ZrHfO4 in R-3m by DFT-PBEsol -> formation energy per atom -3.57 eV atom⁻¹
LiNa5S6 in Amm2, +2.4% (010) biaxial strain, out-of-plane dimension fixed by DFT-PBE -> directionally averaged hole effective mass (harmonic mean) 0.997 m_0
PtIr in Pm-3m by DFT-PBEsol -> electronic density of states near the Fermi level (within about 0.2 eV) 1.514 states/eV per atom, average Fermi velocity 3.600 10⁵ m/s, total energy with respect to the Cmmm structure 188.9 meV per atom
Ni by DFT (LDA) -> volumetric mass density 9.690 g/cm^3, average nearest-neighbour interatomic distance 2.423 Å, length of lattice vector a 3.427 Å, mean bond length between the Ni site and its 12 nearest neighbours 2.423 Å; vs observed: density 8.9 g/cm³ (cubic, 293 K), a = 3.524 Å (fcc)